First-principles data

DFT-r2SCAN predicts that BaGa4B5 (space group P4/mmm) has a solar absorptance of a flat surface of 19 %, a −Re(ε)/Im(ε) at a wavelength of 800 nm of 1.77, a reflectance at 800 nm of 87 %, a luminous transmittance in daylight (10 nm film) of 25 %, a reflectance contrast between polarisations at 800 nm of 1 points and a principal plasma energy ratio ħω_p,mid/ħω_p,max of 1.

r2SCAN+rVV10 predicts that Ba4Hg2Te3 (space group P-3m1) has a solar absorptance of a flat surface of 74 %, a −Re(ε)/Im(ε) at a wavelength of 1064 nm of 0.00, a reflectance at 1064 nm of 20 %, a luminous transmittance in daylight (10 nm film) of 60 % and a reflectance contrast between polarisations at 1064 nm of 7 points.

DFT-r2SCAN predicts that CsCl-type CaTl has a solar absorptance of a flat surface of 26 %, a −Re(ε)/Im(ε) at a wavelength of 250 nm of 0.17, a reflectance at 250 nm of 38 % and a luminous transmittance in daylight (10 nm film) of 51 %.

DFT-r2SCAN predicts that ScSn2 (space group I4_1/amd) has a solar absorptance of a flat surface of 35 %, a −Re(ε)/Im(ε) at a wavelength of 250 nm of 0.66, a reflectance at 250 nm of 59 % and a luminous transmittance in daylight (10 nm film) of 21 %.

DFT-r2SCAN predicts that LuIrSi (space group Pnma) has a solar absorptance of a flat surface of 54 %, a −Re(ε)/Im(ε) at a wavelength of 633 nm of 0.00, a reflectance at 633 nm of 42 % and a luminous transmittance in daylight (10 nm film) of 31 %.

DFT-r2SCAN predicts that Y2AsTe (space group P6_3/mmc) has a solar absorptance of a flat surface of 62 % and a luminous transmittance in daylight (200 nm film) of 0.0 %.

r2SCAN+rVV10 predicts that Au2SnSb3 (space group R-3) has a solar absorptance of a flat surface of 33 %, a −Re(ε)/Im(ε) at a wavelength of 633 nm of 0.32, a reflectance at 633 nm of 65 %, a luminous transmittance in daylight (10 nm film) of 15 %, a reflectance contrast between polarisations at 633 nm of 5 points and an imaginary part of the interband dielectric function averaged over 800–2500 nm of 51.9.

DFT-r2SCAN predicts that TiS2 (space group P-3m1) (wavelength: 633, thickness: 10) has a solar absorptance of a flat surface of 57 %, a VLT of a 10 nm film of 30 % and a spectral width of the hyperbolic region of 0.00 eV.

DFT-r2SCAN predicts that HfSb (space group P2_13) has a solar absorptance of a flat surface of 50 %, a −Re(ε)/Im(ε) at a wavelength of 633 nm of 0.00, a reflectance at 633 nm of 48 %, a luminous transmittance in daylight (10 nm film) of 25 %, a reflectance contrast between polarisations at 633 nm of 0 points and a principal plasma energy ratio ħω_p,mid/ħω_p,max of 1.

DFT-r2SCAN predicts that Mg2Ir5BeB2 (space group P4/mbm) has a solar absorptance of a flat surface of 40 %, a −Re(ε)/Im(ε) at a wavelength of 633 nm of 0.11, a reflectance at 633 nm of 48 %, a luminous transmittance in daylight (10 nm film) of 39 %, a reflectance contrast between polarisations at 633 nm of 5 points and a principal plasma energy ratio ħω_p,mid/ħω_p,max of 0.52.

r2SCAN+rVV10 gives NaLi3Pt2 (space group P-6m2) a solar absorptance of a flat surface of 46 % and a spectrally averaged (400–700 nm) volume-normalised absorption of a small nanosphere in water of 14.7 μm² per μm³.

DFT-r2SCAN predicts that TiTa4C5 (space group I4/mmm) has a solar absorptance of a flat surface of 36 %, a −Re(ε)/Im(ε) at a wavelength of 633 nm of 0.50, a reflectance at 633 nm of 53 %, a reflectance contrast between polarisations at 633 nm of 5 points, a principal plasma energy ratio ħω_p,mid/ħω_p,max of 1 and a luminous transmittance in daylight (10 nm film) of 48 %.

DFT-r2SCAN gives Sc2PtAu (space group P4/mmm) a solar absorptance of a flat surface of 37 %, a −Re(ε)/Im(ε) at a wavelength of 633 nm of 0.89, a reflectance at 633 nm of 57 %, a luminous transmittance in daylight (10 nm film) of 62 %, a reflectance contrast between polarisations at 633 nm of 2 points and a principal plasma energy ratio ħω_p,mid/ħω_p,max of 1.

DFT-r2SCAN gives SrTl2Sn (space group P4/mmm) a solar absorptance of a flat surface of 20 %, a −Re(ε)/Im(ε) at a wavelength of 532 nm of 1.46, a reflectance at 532 nm of 77 %, a luminous transmittance in daylight (10 nm film) of 27 % and a reflectance contrast between polarisations at 532 nm of 3 points.

r2SCAN+rVV10 predicts that KCu4As (space group Cmcm) has a solar absorptance of a flat surface of 50 %, a −Re(ε)/Im(ε) at a wavelength of 633 nm of 0.04 and a reflectance at 633 nm of 49 %.

DFT-r2SCAN gives TaPd2 (space group Immm) a solar absorptance of a flat surface of 44 %, a −Re(ε)/Im(ε) at a wavelength of 633 nm of 0.00, a reflectance at 633 nm of 52 %, a luminous transmittance in daylight (10 nm film) of 22 %, a reflectance contrast between polarisations at 633 nm of 6 points and a principal plasma energy ratio ħω_p,mid/ħω_p,max of 0.93.